MnFe3PdNi in Pm; DFT (LDA) (remark: doubtful: it includes the strain energy of another functional's geometry); formation energy per atom: 0.14 eV atom⁻¹
CrCo2Sn in Fm-3m; DFT-r2SCAN; formation energy per atom: 0.03 eV atom⁻¹
Li2NbVSe4 in P-6m2; DFT-PBEsol; formation energy per atom: -1.06 eV atom⁻¹
HfZrSn2Se8 in P-1; DFT-r2SCAN (remark: doubtful: it includes the strain energy of another functional's geometry); formation energy per atom: -0.93 eV atom⁻¹
AlGaNAs in Pmm2, ordered Pmm2 structure with 44% unlike-atom pairs; MS0; formation energy per atom: -0.39 eV atom⁻¹
HfCuSn in P6_3/mmc; DFT-r2SCAN; formation energy per atom: -0.28 eV atom⁻¹
Ga3PAs2 in I-4m2; DFT-PBEsol; formation energy per atom: -0.34 eV atom⁻¹
La3Pb4 in Immm; DFT-PBEsol; formation energy per atom: -0.49 eV atom⁻¹ [experiment: La3Pb4 (phase not stated): formation enthalpy -448.1 kJ/mol (direct isoperibol calorimetry)]
CdV2S6 in C2/m; DFT (LDA) (remark: doubtful: it includes the strain energy of another functional's geometry); formation energy per atom: -0.67 eV atom⁻¹
MnPt2Ga in Fm-3m; rSCAN (remark: doubtful: it includes the strain energy of another functional's geometry); formation energy per atom: -0.65 eV atom⁻¹
Au2AgSb in P4/mmm; PET-OMat-S (machine-learned potential); formation energy per atom: 0.00 eV atom⁻¹
Ti5Zn2Al in I4/mmm; DFT (LDA) (remark: doubtful: it includes the strain energy of another functional's geometry); formation energy per atom: -0.25 eV atom⁻¹
SrWF6 in Fm-3m; MS-B86bl; formation energy per atom: -2.66 eV atom⁻¹
P4Ta2O11 in P-1; DFT-r2SCAN; formation energy per atom: -2.22 eV atom⁻¹
WMoS4 in P-6m2, ordered P-6m2 structure with 50% unlike-atom pairs; optB88-vdW (remark: doubtful: it includes the strain energy of another functional's geometry); formation energy per atom: -1.07 eV atom⁻¹
Li2AgAsSeS3 in Cm; PBEsol+D3(BJ) (remark: doubtful: it includes the strain energy of another functional's geometry); formation energy per atom: -0.58 eV atom⁻¹